SevenNet-l3i5 (machine-learned potential) predicts that tetragonal PbScO₂Cl (space group I4mm, tetragonal) has a formation enthalpy of -2.16 eV/atom.